crystal	system	functional	remark	Ru 3d5/2 relative binding energy (substrate line set to zero) [eV]
clean RuAl(110)	surface Ru atom (bonded to 6 Al and 4 Ru, and to C and Mg of the adsorbate; 0.2 Å above the adsorbate-free surface's top heavy atom; one of 2 alike) beside intact adsorbed MgCp2, adsorbed at a surface density of 1.00 × 10¹⁴ per cm²	RPBE ΔSCF on r2SCAN+rVV10 geometries	its lab check passed, but had no case like this; partly dissociated, with a bond stretched by over 18%; at best metastable, as a reacted form is lower	0.13